Computed values

HSE06 hybrid DFT predicts that Rb2AlPu3O12 [R-3m] has a calculated band gap of 2.37 eV.